Calculated properties

Hf₄Mn [I4/m]
functional: r²SCAN+rVV10
E_form: 0.00 eV atom⁻¹

HfZr2SSe3Te2 [Cm]
functional: HSE06+D3(BJ)
theoretical band gap: 0.35 eV

TiCuAl₄ [I4/mmm], Li substitutional on Cu, 1/4 substitution
functional: PBEsol
ΔE_sub: 0.53 eV

ordered Ga₀.₂Al₀.₈P₀.₈As₀.₂ [Cm], (010)-oriented surface, d_slab = 7.8 Å
functional: PBEsol
conduction band minimum below the vacuum level: 4.41 eV

Co₅Pt₂ [C2/m]
functional: HSEsol
theoretical band gap: 0.00 eV

BaMgBiF [P4/nmm]
functional: PET-MAD-S 1.6 (machine-learned potential)
Voigt–Reuss–Hill shear modulus: 21.74 GPa
Young's modulus E in the Hill approximation: 54.58 GPa
C11: 78.88 GPa
C12: 13.16 GPa
C13: 27.14 GPa
C33: 46.62 GPa

Ge₅Si [P2₁/m]
functional: SCAN
directionally averaged hole effective mass (harmonic mean): 0.079 m₀

Hf₂WIrO₈ [Cmmm], neutral B interstitial, relative to the pure elements, supercell of 24 atoms
functional: r²SCAN+D3(BJ)
remark: doubtful
E_f: 0.95 eV

Ga₄Al₂N₃As₂P [R3]
functional: SevenNet-l3i5 (machine-learned potential)
incompressibility: 74 GPa

TaV₃N₃ [C2/m]
functional: r²SCAN
DOS within ~0.4 eV of EF: 0.567 states/eV per atom
mixing energy relative to V₄N₃ and Ta₄N₃ in the I4/mmm structure: 21.48 meV/atom

AuGaTe2 [P1], neutral Au-on-Ga antisite (next to 1 Au and 4 Te), 32-atom cell, from the pure elements
functional: r²SCAN+D3(BJ)
E_f: 1.41 eV

FePt3Cu2 [Cmmm], (010) surface, 5.8 Å film
functional: PBEsol
DOS within ~0.2 eV of EF: 0.768 states/eV per atom
spin polarization P close to the Fermi level: -33.54 %
maximum local spin moment: 3.339 μB

orthorhombic calcium metaplumbate, (001)-oriented surface, d_slab = 5.7 Å
functional: MS0
conduction band minimum below the vacuum level: 3.97 eV

ScPd₅S [P4/mmm], neutral native Sc interstitial, 28-atom supercell
functional: r²SCAN
DOS within ~0.4 eV of EF: 0.362 states/eV per atom

LuBiO₃ [Pnma], Sb substitutional on Bi, 25% Sb doping
functional: TASK
theoretical largest energy gap near the Fermi level: 4.082 eV
theoretical gap between the highest occupied and lowest unoccupied levels: 4.082 eV

Hf₄PdCu [P4/mmm], (110)-oriented surface, d_slab = 6.7 Å
functional: PET-MAD-S 1.6 (machine-learned potential)
specific surface energy: 2.07 J m-2

zirconium trisulphide (ZrS₃), sheet
functional: PBEsol
E_vac − E_VBM: 5.92 eV

ScTi₂N₃ [Immm], (010)-oriented surface, d_slab = 6.4 Å
functional: PET-MAD-S 1.6 (machine-learned potential)
specific surface energy: 1.47 J m-2

NiCuAl [Cmcm]
functional: r²SCAN
volume: 11.7 Å3/atom

Mg₃MoN₃ [Cmcm], (001)-oriented surface, d_slab = 8.9 Å
functional: HSE06
theoretical band gap: 0.00 eV

Sc₆AsS₅ [C2/m], Ti substitutional on Sc (site 2 of 2), 4.17% Ti doping
functional: r²SCAN+D3(BJ)
DOS within ~0.4 eV of EF: 0.496 states/eV per atom

Rb3KAu2Sb2 [Pm], Cs substituting for Rb (site 1 of 3), 1 in 12
functional: PBEsol
theoretical largest energy gap near the Fermi level: 0.951 eV
theoretical gap between the highest occupied and lowest unoccupied levels: 0.951 eV

In₃Al₃As₄Sb₂ [Cm], neutral O interstitial, 36-atom supercell
functional: r²SCAN
maximum change in position of a host atom: 0.480 Å

SrAl₂Te₄ [I422], (100)-oriented surface, d_slab = 4.1 Å
functional: TASK
theoretical direct gap Eg,dir: 3.660 eV

Mo₂VSe₅Te, Al substitutional on Mo (next to 4 Se and 2 Te) in a sheet, 1/6 substitution
functional: r²SCAN
remark: doubtful
work function φ: 5.38 eV

Sr2RuCuO6 [R3]
functional: PBEsol
magnetic moment per atom: 0.10 μ_B/atom

Ba₂RhNi₂ [R3̄m]
functional: PBEsol
volume: 28.5 Å3/atom

YHf2Rh3 [P4/mmm]
functional: LDA
remark: doubtful: it includes the strain energy of another functional's geometry
E_form: -0.84 eV atom⁻¹

CuI2Br [P21/m]
functional: SevenNet-l3i5 (machine-learned potential)
Voigt–Reuss–Hill shear modulus: 5.23 GPa
Young's modulus E in the Hill approximation: 13.92 GPa
Voigt-Reuss-Hill Poisson ratio ν_VRH: 0.332
longitudinal sound velocity vl (polycrystalline): 2.083 km s⁻¹
vt (polycrystal): 1.044 km s⁻¹
elastic Debye temperature θD: 107.2 K

Nb₂CSe₂ [P3̄m1], N substitutional on C, 25% N doping
functional: r²SCAN+D3(BJ)
DOS within ~0.4 eV of EF: 0.241 states/eV per atom

TiV3In2 [Amm2]
functional: RPA@PBEsol
remark: doubtful: it includes the strain energy of another functional's geometry
E_form: -0.03 eV atom⁻¹

CaAu₂Si₂ [I4/mmm], (100)-oriented surface, d_slab = 8.6 Å
functional: PBEsol+D3(BJ)
work function φ: 4.20 eV